Calculated properties

With r2SCAN+rVV10, we obtain for a free-standing (001) slab of tetragonal (P42/nmc) Hf$_{0.5}$Zr$_{0.5}$O$_2$ with 4 cation layers (2 H$_2$O adsorbed on each side of the slab per 26 Å² cell, Hf and Zr on alternating planes, indexed to a 3.6 × 3.6 × 5.2 Å bulk cell) (remark: not checked against measurements; it may have no barrier to the lower form; sensitive to the arrangement of H; only metastable) an average bond length of H$_2$O bonded to 2 cations on the surface with the lower vacuum level of 2.38 Å and an average Bader charge of H$_2$O bonded to 2 cations on the surface with the lower vacuum level of 0.00 e.
With r²SCAN, we obtain for an In atom (bonded to 5 O; to 6 O without the defect; 2.40 Å from the defect) at an O vacancy (charge +2; the missing O was bonded to 1 In, 1 Ga and 1 Zn; nearest metals In at 2.4 Å, Zn at 2.4 Å, Ga at 3.2 Å, Ga at 3.3 Å and In at 3.4 Å) in amorphous 1:3:2 indium-gallium-zinc oxide (remark: not checked against measurements; a learned potential made the glass; includes a lasting rearrangement of the glass; without the cell's charged background, about 0.2 eV higher per unit of positive charge; with the core hole its sign may differ) an In 1s binding energy shift in the initial-state approximation, relative to the In mean in the pristine film of 0.16 eV and an initial-state In 1s core-level binding energy shift relative to the same atom in the defect-free structure of 0.31 eV.
With GGA-PBEsol, we obtain for chemical (antisite) disorder in zirconium trialuminide (No. 221) (S$_{LRO}$ = 0.74, versus 1 for the ordered crystal and 0 for random site occupancy) a smallest nearest-neighbour separation between zirconium atoms of 2.76 Å, a shortest Zr–Al distance of 2.75 Å and a smallest nearest-neighbour separation between aluminum atoms of 2.71 Å.
Calculations on a C atom (bonded to 3 H and Si; one of 3 alike) of intact adsorbed SiMe3Cl on bare (0001) β-Si$_3$N$_4$ (surface coverage 0.67 nm⁻²) with r2SCAN+rVV10 (remark: the surface is metastable, as it has a lower form; at best metastable, as a reacted form is lower) yield a carbon–hydrogen bond length of 1.09 Å, a carbon–silicon bond length of 1.86 Å and a perpendicular height above the outermost heavy atom of the adsorbate-free substrate of 4.4 Å.
Calculations on H2O adsorbed on a full inhibitor layer of butylphosphonic acid (bound by BuPO3H2 + OH* → PC4H10O3* + H2O; 5.4 per nm²) on amorphous Al$_2$O$_3$ film surface with an areal OH density of 7.2/nm² (supercell area of 1.11 nm²) with transition-state theory on rev-vdW-DF2//r2SCAN+rVV10 (remark: r2SCAN+rVV10 missed its lab check on layers' densities and losses; one patch of a glass that a learned potential made; the reference surface relaxed to a lower form; the slab has a lower form) yield a log10[k$_{des}$,mol (s⁻¹)] at 150 °C of 12.7.
With rev-vdW-DF2//r2SCAN+rVV10, we obtain for the reaction O-H* + Si2H6 → O-SiH2(SiH3)* + H2 (first ligand exchange) on hydroxylated α-cristobalite SiO$_2$(101) (single silanols, 4.9 OH/nm²) (simulation cell of area 1.63 nm²) (remark: r2SCAN+rVV10 missed its lab check on barriers) a barrier height ΔE‡ referenced to the adsorbed reactant state of 1.62 eV, an energy of the activated complex with the isolated reactants taken as zero of 1.29 eV, a reverse activation energy relative to the adsorbed products of 2.25 eV and an overall ΔE‡ including the desorption step (greatest rise from any state to any that follows it) of 1.62 eV.
With B2GP-PLYP-D3(BJ)//ωB97X-D3(BJ), we obtain for the gas-phase ion-pair formation e⁻ + ScCl2(NHMe) → ScCl(NHMe)⁺ + Cl⁻ + e⁻ (remark: not checked against measurements) a thermochemical threshold E$_{th}$(0 K) of 8.08 eV.
Calculations on a C atom (bonded to 3 H and C; 6.5 Å above the adsorbate-free surface's top heavy atom) of intact adsorbed Si(OEt)4 on bare Rh(111) (coverage 1.01 per nm²) with r2SCAN on r2SCAN+rVV10 geometries (remark: the hole is probably overscreened in this small cell; a charge-transfer final state, so the main line may lie higher) yield a Q$_{Bader}$ of C (final state, incl. core-hole charge) of -1.21 e and an extra electrons in the adsorbate's Bader volumes with the core hole relative to the ground state (overestimate of charge transfer) of 0.75.
Calculations on OSiO* dissociation to SiO* + O* on the IrAl(110) surface exposing both Al and Ir with harmonic transition-state theory on r2SCAN+rVV10//rev-vdW-DF2 (remark: the same calculation in rev-vdW-DF2 missed its lab check on barriers) yield a log10(k$_f$/s⁻¹) at 200 °C of -0.1, a log10(k$_f$/s⁻¹) at 300 °C of 2.2 and a log10(k$_f$/s⁻¹) at 400 °C of 3.8.
With LAK on r2SCAN geometries, we obtain for an O atom (bonded to 1 In, 1 Ga and 1 Zn; 3.17 Å from the defect) at an O vacancy (charge 0; the missing O was bonded to 1 In, 1 Ga and 1 Zn; nearest metals Zn at 1.6 Å, Ga at 1.9 Å, In at 1.9 Å, Ga at 2.6 Å and Ga at 3.0 Å) in glassy InGaZnO$_4$ (remark: such values missed their lab check; a learned potential made the glass) a ¹⁷O quadrupolar coupling constant C_Q of 4.75 MHz.
With r²SCAN, we obtain for Mn at the coincidence interface of Cu(001) with TiN(001) (one solute atom per 0.83 nm², matched at 13:9 surface cells, rotated by 33.7°, TiN strained by 1.5% and 1.5%) (remark: not checked against measurements; an idealized interface, with no sites tried inside the TiN) an E$_{seg}$^FS, solute from a bulk substitutional site in Cu to the TiN fracture surface (negative = binding) of 1.83 eV.
With HSE, we obtain for a manganese substitutional on hafnium (Mn$_{Hf}$) in baddeleyite-type hafnium oxide (q = 0, S = 3/2, approximately C1 symmetry) a total spin population on the Hf atoms of 0.02 electrons, a total spin population on the Mn atoms of 3.10 electrons and a total spin population on the O atoms of -0.12 electrons.
With GGA-PBEsol, we obtain for Sb on C's site in C (Fd-3m) (neutral, 1 unpaired electron) (remark: rough, as its electronic state depends on the k-points; the force constants are rough; sensitive to a small gap between the defect's levels) a smallest eigenvalue of the on-site force-constant matrix of Sb of 47.9 eV/Å², an on-site IFC of Sb (intermediate axis) of 58.3 eV/Å² and an on-site IFC of Sb (stiffest axis) of 58.3 eV/Å².
With RPBE, we obtain for an isolated Cu adatom on one Ag layer pseudomorphic with Mo(110) (remark: the same calculation in r2SCAN+rVV10 missed its lab check on metal adatoms; the clean slab's structure differs between functionals; the added element's arrangement is assumed) an adsorption energy relative to the free atom (negative = bound) of -2.159 eV.
With CCSD(T)//ωB97X-D3(BJ), we obtain for gaseous Ge(SiH3)4 (name: tetrakis(silyl)germane) a first vertical ionization energy of 9.67 eV.
With r2SCAN+rVV10//rev-vdW-DF2, we obtain for CHCHCHC on Ru(10$\bar{1}$1) (remark: the same calculation in rev-vdW-DF2 missed its lab check) a formation energy referenced to gas-phase CH$_4$ and H$_2$ of 2.90 eV.